Within rev-vdW-DF2, the sublimation of 1/2 Ta2Cl10(s) to TaCl5(g) (molecular crystal, space group C2/m, 3 formula units per primitive cell) (remark: this method missed its lab check on differences between like compounds) is found to have a ΔE_ZPE (gas minus crystal) of -2.5 kJ/mol. a free-standing (001) film of 12 cation layers cut from polar orthorhombic (Pca21) Hf0.5Zr0.5O2 (polar axis c, Hf and Zr in alternate planes, with 2 H2O taken up on each face and 1 × (H⁺ taken off on the positive face and H⁺ added on the negative face) per 26 Å² cell) was studied in r2SCAN+rVV10 (remark: not checked against measurements), where its average nearest-neighbour bond length in cation plane 1 starting from the polarisation's positive face equals 2.137 Å, its average nearest-neighbour bond length in cation plane 2 starting from the polarisation's positive face equals 2.141 Å, its average nearest-neighbour bond length in cation plane 3 starting from the polarisation's positive face equals 2.140 Å, its average nearest-neighbour bond length in cation plane 4 starting from the polarisation's positive face equals 2.140 Å, its average nearest-neighbour bond length in cation plane 5 starting from the polarisation's positive face equals 2.140 Å and its average nearest-neighbour bond length in cation plane 6 starting from the polarisation's positive face equals 2.140 Å. An Y-for-In substitution in cubic indium(III) oxide (C2-symmetric In site, neutral, 1e20 defects/cm³) was studied in HSE06 (partly with r2SCAN force constants) + T-matrix and Boltzmann transport (remark: the same calculation in r2SCAN missed its lab check), where its lattice thermal conductivity at 300 K with defect scattering from the mass difference only equals 12.7 W/mK and its κ_L (300 K, defect IFC perturbation only) equals 12.6 W/mK. Within PBE0-D3(BJ)/SMD//B3LYP-D4, the aqueous oxidation of the Si-H bond of Si(OH)-H on an edge of a ten-atom cage cut from silicon and capped with H, as on a (100) face (a cluster model of silicon) by H2O2 (3 further explicit waters, etchant at 1 mol/L, multistep oxidation) (remark: this method missed its lab check) is found to have a relative Gibbs energy of the pre-reactive complex (25 °C, separated reactants as zero) of 17.1 kJ/mol, a free energy ΔG of the reaction intermediate referenced to infinitely separated reactants (adduct, 25 °C) of 72.7 kJ/mol, a Gibbs free energy of TS2 (H–O formation, Si–H and O–O cleavage, H transfer) relative to the separated reactants at 25 °C of 102.6 kJ/mol and a ΔG of the product complex vs. separated reactants (25 °C) of -418.2 kJ/mol.